Simulation summary

## zincblende InP in F-43m, Sr replacing In
r2SCAN+rVV10 results
QTAIM charge of the Sr atom with the defect in the +1 charge state: 1.47 e
QTAIM charge of the Sr atom with the defect in the -1 charge state: 1.41 e

## polar orthorhombic ZrO2, Sr replacing Zr
r²SCAN results
remark: this charge state isn't settled
QTAIM charge of the Sr atom with the defect in the +2 charge state: 1.61 e
QTAIM charge of the Sr atom with the defect in the +1 charge state: 1.60 e

## 2H-WSe2 in P63/mmc, Sr replacing W
r2SCAN+rVV10 results
remark: this charge state isn't settled
QTAIM charge of the Sr atom with the defect in the 0 charge state: 1.28 e
QTAIM charge of the Sr atom with the defect in the -1 charge state: 1.26 e
QTAIM charge of the Sr atom with the defect in the -3 charge state: 1.22 e